Calculated properties

Within TASK, a Si vacancy close to the interface of a Si₀.₅Ge₀.₅ epilayer pseudomorphically strained to Si(001) (2.1 Å into the Si0.5Ge0.5 from interface 1, at a site bonded to 1 Ge + 3 Si) (remark: one site in one model; shallow levels aren't counted) is found to have a stable defect charge at EF − EV = 0, with EV that of Si₀.₅Ge₀.₅ of 0.00 e and a stable charge state at the CBM of Si₀.₅Ge₀.₅ of -2 e.